First-principles data

Ga substituting for Cd in LiCdBO3 [P-6] (1 in 6) was studied in HSE06, where its substitution energy equals 0.7 eV.
Within HSE06, Mg-site Sb in BaMgSiS4 [P21/m, monoclinic] (1 in every 4 substituted) is found to have a substitution energy of 4.0 eV.
Cu-site Au (4-fold site) in La2PdCu3As4 [C222, orthorhombic] (1 in every 9 substituted) was studied in HSE06, where its substitution energy equals 0.3 eV.
Within PET-OMat-S (machine-learned potential), Mg-site Sn (site 3 of 3) in Mg5Ag6Al [C2/m, monoclinic] (1 in every 10 substituted) is found to have a substitution energy of 0.5 eV.
Within PBEsol+D3(BJ), Br-site I (4-fold site) in RbBr2Cl [P-1, triclinic] (1 in every 12 substituted) (remark: doubtful: it includes the strain energy of another functional's geometry) is found to have a substitution energy of -0.1 eV.
Ni substituting for Cu (7-fold site) in SrCuBi [R3m] (1 in 8) was studied in PET-OMat-S (machine-learned potential), where its substitution energy equals 0.3 eV.
Se-site Bi (site 2 of 3) in Ba2Se3S [P1, triclinic] (1 in every 18 substituted) was studied in r2SCAN (remark: doubtful: the cells may differ in a second way, such as a distortion that only some of them made, so their differences needn't come from the stated change), where its substitution energy equals 1.7 eV.
Ge-site In in MnCo2Ge [Fm-3m, cubic] (1 in every 8 substituted) was studied in N12 (remark: doubtful: it includes the strain energy of another functional's geometry), where its substitution energy equals 1.5 eV.
Within r2SCAN, O-site P (site 4 of 4) in NbVO5 [Pnma, orthorhombic] (1 in every 20 substituted) is found to have a substitution energy of 5.5 eV.
Within optB88-vdW, Pd-site Hf in cubic palladium diselenide (1 in every 8 substituted) (remark: doubtful: it includes the strain energy of another functional's geometry) is found to have a substitution energy of -1.9 eV.
Within r²SCAN+D4, K-site Cs in KBrF4 (potassium tetrafluorobromate) [I4/mcm, tetragonal] (1 in every 4 substituted) is found to have a substitution energy of 0.2 eV.
As-site Ge in BaMgAsF [P4/nmm, tetragonal] (1 in every 8 substituted) was studied in PBEsol, where its substitution energy equals 2.0 eV.